clean (100) surface of copper, surface Cu atom (bonded to 8 Cu, and to S of the adsorbate; 0.1 Å above the adsorbate-free surface's top heavy atom; one of 2 alike) beside intact adsorbed EtSH, coverage = 0.99/nm2
functional: PBEsol ΔSCF on r²SCAN+rVV10 geometries
remark: its lab check passed, but had no case like this
BE(Cu 2p3/2) relative to the Fermi edge with single-line experimental calibration: 932.76 eV
ΔEB(Cu 2p3/2) relative to the substrate line: -0.05 eV